According to r2SCAN-D4//ωB97X-D3(BJ), the gas-phase dissociative ionization e⁻ + HfCp(OH) → HfCp + OH⁺ + 2 e⁻ (remark: not checked against measurements) has a thermodynamic threshold energy at 0 K of 18.70 eV.
According to CCSD(T)//ωB97X-D3(BJ), the gas-phase ion-pair formation e⁻ + BH2(SiMe3) → BH(SiMe3)⁺ + H⁻ + e⁻ (remark: not checked against measurements) has a thermodynamic threshold energy at 0 K of 10.42 eV.
At the PBE0-D3(BJ)//ωB97X-D3(BJ) level, the ion-pair dissociation channel e⁻ + In(O)H → InO⁺ + H⁻ + e⁻ (gas phase, cation as loosely bound fragments) (remark: not checked against measurements) shows a thermodynamic threshold energy at 0 K of 10.61 eV.
At the B2GP-PLYP-D3(BJ)//ωB97X-D3(BJ) level, the gas-phase dissociative ionization e⁻ + Ni(CO)4 → Ni(CO)3 + CO⁺ + 2 e⁻ (remark: not checked against measurements) shows a thermodynamic threshold energy at 0 K of 15.69 eV.
According to ωB97M-V//ωB97X-D3(BJ), dissociative electron attachment to gas-phase TaH2F2 yielding H⁻ and TaHF2 (remark: not checked against measurements; a ground state's spin is unsure) has a thermodynamic threshold energy at 0 K of 2.33 eV.
According to CCSD(T)//ωB97X-D3(BJ), the gas-phase dissociative electron attachment e⁻ + BMe2(NHMe) → BMe2⁻ + NHMe (remark: not checked against measurements) has a thermodynamic threshold energy at 0 K of 5.44 eV.
At the CCSD(T)//ωB97X-D3(BJ) level, dissociative electron ionisation of an isolated RuI4 molecule giving neutral RuI3, I⁺ and 2 outgoing electrons (remark: not checked against measurements; includes a large, rough spin-orbit shift) shows a thermodynamic threshold energy at 0 K of 11.98 eV.
According to B2GP-PLYP-D3(BJ)//ωB97X-D3(BJ), the gas-phase electron-impact dissociative ionization e + IrCl2(NH2) → IrCl2⁺ + NH2 + 2e (remark: not checked against measurements) has a thermodynamic threshold energy at 0 K of 12.74 eV.
At the CCSD(T)//ωB97X-D3(BJ) level, the gas-phase dissociative ionization e⁻ + BMeBr2 → BMeBr⁺ + Br + 2 e⁻ (remark: not checked against measurements) shows a thermodynamic threshold energy at 0 K of 10.99 eV.
According to B2GP-PLYP-D3(BJ)//ωB97X-D3(BJ), Cl atom elimination from ReCl3 upon gas-phase electron capture to leave the ReCl2⁻ anion (remark: not checked against measurements) has a thermodynamic threshold energy at 0 K of 1.03 eV.
According to B2GP-PLYP-D3(BJ)//ωB97X-D3(BJ), the Ga⁺ + SiH3 + 2e⁻ product channel in the electron ionization of gas-phase Ga(SiH3) (remark: not checked against measurements) has a thermodynamic threshold energy at 0 K of 8.21 eV.
According to B2GP-PLYP-D3(BJ)//ωB97X-D3(BJ), the gas-phase dissociative ionization e⁻ + Zr(NMe2)(OH)3 → Zr(OH)3 + NMe2⁺ + 2 e⁻ (remark: not checked against measurements; a ground state's spin is unsure; the ion is taken intact, though it has a lower isomer) has a thermodynamic threshold energy at 0 K of 12.55 eV.
At the B2GP-PLYP-D3(BJ)//ωB97X-D3(BJ) level, dissociative electron ionisation of an isolated HfBr4 molecule giving neutral HfBr3, Br⁺ and 2 outgoing electrons (remark: not checked against measurements) shows a thermodynamic threshold energy at 0 K of 16.30 eV.
According to ωB97M-V//ωB97X-D3(BJ), the gas-phase dissociative electron attachment e⁻ + SiF3(NMe2) → SiF2(NMe2) + F⁻ (remark: not checked against measurements) has a thermodynamic threshold energy at 0 K of 3.66 eV.
According to ωB97M-V//ωB97X-D3(BJ), the gas-phase dissociative ionization e⁻ + c-C4HF7 → C4HF6⁺ (SMILES F[C]1C(F)C(F)(F)C1(F)F) + F + 2 e⁻ (parent molecule: heptafluorocyclobutane) has a thermodynamic threshold energy at 0 K of 14.37 eV.
At the ωB97M-V//ωB97X-D3(BJ) level, the gas-phase EI fragmentation PtCl2 + e⁻ → [PtCl]⁺ + Cl + 2e⁻ (remark: not checked against measurements) shows a thermodynamic threshold energy at 0 K of 12.90 eV.
At the PBE0-D3(BJ)//ωB97X-D3(BJ) level, electron-impact ion-pair formation from gas-phase PO(OH)2 giving P(OH)2⁺ and O⁻ (remark: not checked against measurements) shows a thermodynamic threshold energy at 0 K of 11.23 eV.
According to r2SCAN-D4//ωB97X-D3(BJ), the gas-phase dissociative ionization e⁻ + SnCl3(NHtBu) → SnCl2(NHtBu)⁺ + Cl + 2 e⁻ (remark: not checked against measurements) has a thermodynamic threshold energy at 0 K of 11.22 eV.
According to ωB97M-V//ωB97X-D3(BJ), the gas-phase dissociative electron attachment e⁻ + SiCl(NMe2)2 → SiCl(NMe2)⁻ + NMe2 (remark: not checked against measurements) has a thermodynamic threshold energy at 0 K of 1.66 eV.
At the r2SCAN-D4//ωB97X-D3(BJ) level, dissociative electron ionisation of an isolated AsOF3 molecule giving neutral AsF3, O⁺ and 2 outgoing electrons (remark: not checked against measurements) shows a thermodynamic threshold energy at 0 K of 16.55 eV.
According to r2SCAN-D4//ωB97X-D3(BJ), the gas-phase ion-pair formation e⁻ + Pt(MeCp)Me3 → PtMe3⁺ + MeCp⁻ + e⁻ (remark: not checked against measurements) has a thermodynamic threshold energy at 0 K of 7.99 eV.
According to ωB97M-V//ωB97X-D3(BJ), electron-impact ion-pair formation from gas-phase HfS2 giving HfS⁺ and S⁻ (remark: not checked against measurements) has a thermodynamic threshold energy at 0 K of 10.04 eV.
At the ωB97M-V//ωB97X-D3(BJ) level, the gas-phase dissociative electron attachment e⁻ + GeMe2(tBu) → GeMe2⁻ + tBu (remark: not checked against measurements) shows a thermodynamic threshold energy at 0 K of 1.18 eV.
According to r2SCAN-D4//ωB97X-D3(BJ), the electron-impact cleavage of gaseous [AlI3]2 into the monomer cation AlI3⁺, a neutral AlI3 monomer and 2 outgoing electrons (remark: not checked against measurements) has a thermodynamic threshold energy at 0 K of 10.18 eV.
According to r2SCAN-D4//ωB97X-D3(BJ), the gas-phase dissociative ionization e⁻ + BH3(SMe2) → BH3 + Me2S⁺ + 2 e⁻ (remark: not checked against measurements) has a thermodynamic threshold energy at 0 K of 9.60 eV.
At the PBE0-D3(BJ)//ωB97X-D3(BJ) level, the gas-phase dissociative ionization e⁻ + HfCl3(OPh) → HfCl3 + OPh⁺ + 2 e⁻ (remark: not checked against measurements) shows a thermodynamic threshold energy at 0 K of 13.18 eV.
At the PBE0-D3(BJ)//ωB97X-D3(BJ) level, the gas-phase dissociative ionization e⁻ + AlOCl → AlCl⁺ + O + 2 e⁻ (remark: not checked against measurements) shows a thermodynamic threshold energy at 0 K of 13.28 eV.
At the ωB97M-V//ωB97X-D3(BJ) level, the gas-phase dissociative electron attachment e⁻ + SnH2(NCMe) → SnH(NCMe)⁻ (as loosely held pieces) + H (NCMe: acetonitrile) (remark: not checked against measurements) shows a thermodynamic threshold energy at 0 K of 1.65 eV.
At the PBE0-D3(BJ)//ωB97X-D3(BJ) level, the gas-phase dissociative ionization e⁻ + GaMe2(OAc) → GaMe2 + OAc⁺ (rearranged) + 2 e⁻ (remark: not checked against measurements) shows a thermodynamic threshold energy at 0 K of 12.66 eV.
At the r2SCAN-D4//ωB97X-D3(BJ) level, electron-impact ion-pair formation from gas-phase ZrFCl2 giving ZrCl2⁺ and F⁻ (remark: not checked against measurements) shows a thermodynamic threshold energy at 0 K of 10.74 eV.
According to ωB97M-V//ωB97X-D3(BJ), the gas-phase EI fragmentation SbClBr2 + e⁻ → [SbBr2]⁺ + Cl + 2e⁻ (remark: not checked against measurements) has a thermodynamic threshold energy at 0 K of 11.42 eV.
At the PBE0-D3(BJ)//ωB97X-D3(BJ) level, the gas-phase dissociative electron attachment e⁻ + Mo(iPrCp)2H → Mo(iPrCp)H⁻ + iPrCp (remark: not checked against measurements; a ground state's spin is unsure) shows a thermodynamic threshold energy at 0 K of 4.09 eV.